crystal  space group  method  result
Ta<sub>6</sub>B<sub>4</sub>AlSi  C2/m, no. 12  LDA  mass density 12.12 g/cc; mean distance to the closest neighbouring atom 2.301 angstrom; cell length a 19.14 angstrom; b-axis length 3.199 angstrom; c lattice constant 5.528 angstrom; angle between the a and c axes of the conventional cell 106.6 °
K5AuAsP  P63mc  PBEsol  mass density 3.179 g/cc; mean distance to the closest neighbouring atom 2.939 angstrom; cell length a 5.640 angstrom; c lattice constant 18.89 angstrom; average As nearest-neighbor distance 2.507 angstrom; average P nearest-neighbor distance 2.364 angstrom
SnGe2SiO8  P-1  PBEsol  mass density 6.022 g/cc; mean distance to the closest neighbouring atom 1.844 angstrom; cell length a 4.475 angstrom; b-axis length 5.303 angstrom; c lattice constant 5.304 angstrom; Ge–neighbour distance averaged over the 6 closest atoms 1.906 angstrom
ZnMg<sub>3</sub>Se<sub>3</sub>Te  P1, no. 1  LDA  mass density 4.011 g/cc; mean distance to the closest neighbouring atom 2.503 angstrom; cell length a 7.993 angstrom; b-axis length 8.017 angstrom; c lattice constant 8.392 angstrom; Zn–neighbour distance averaged over the 4 closest atoms 2.499 angstrom
Cu3Rh  Pm-3m  PBEsol  mass density 10.15 g/cc; mean distance to the closest neighbouring atom 2.570 angstrom; cell length a 3.634 angstrom; Rh–neighbour distance averaged over the 12 closest atoms 2.570 angstrom; Cu–neighbour distance averaged over the 12 closest atoms 2.570 angstrom
hafnium rhodium silicide HfRhSi  P-62m, no. 189  r2SCAN  mass density 11.01 g/cc; mean distance to the closest neighbouring atom 2.562 angstrom; cell length a 6.444 angstrom; c lattice constant 3.896 angstrom; Si–neighbour distance averaged over the 9 closest atoms 2.630 angstrom
Y<sub>2</sub>InCu intermetallic  P4/mmm, no. 123  r2SCAN  mass density 6.129 g/cc; mean distance to the closest neighbouring atom 3.153 angstrom; Cu–neighbour distance averaged over the 8 closest atoms 3.153 angstrom; In–neighbour distance averaged over the 8 closest atoms 3.153 angstrom
SnGe<sub>3</sub>Hf<sub>2</sub>N<sub>8</sub>  Pm, no. 6  PBE  mass density 6.438 g/cc; mean distance to the closest neighbouring atom 1.920 angstrom; cell length a 8.340 angstrom; b-axis length 3.298 angstrom; c lattice constant 8.431 angstrom; angle between the a and c axes of the conventional cell 116.3 °